Calculated properties

formula, symmetry, case, theory, remark, lattice thermal conductivity at 200 K [W/(m K)], lattice thermal conductivity at 400 K [W/(m K)], lattice thermal conductivity at 600 K [W/(m K)]
3C-carborundum, "F-43m, #216", "La incorporated on the Si sublattice, charge -1, no free-carrier scattering, 1e20 defects/cm³", r²SCAN + T-matrix and Boltzmann transport, this method missed its lab check on dopants that give free carriers; the defect's scattering is probably a little low; may not be converged in the phonon mesh, 206, 144, 110
wurtzite aluminium nitride, -, "P incorporated on the N sublattice, charge +1, 1 unpaired electron, no free-carrier scattering, 1e20 defects/cm³, averaged over directions", r²SCAN + T-matrix and Boltzmann transport, this method missed its lab check on dopants that give free carriers; the defect's scattering is probably a little low; leaves out scattering by the defect's spin or reorientation, 162, 90.7, 67.0
zinc-blende GaAs, F-43m, "Cd on Ga's site, charge -1, no free-carrier scattering, 1e20 defects/cm³", r²SCAN + T-matrix and Boltzmann transport, this method missed its lab check on dopants that give free carriers; the defect's scattering is probably a little low, 38.5, 20.8, 14.3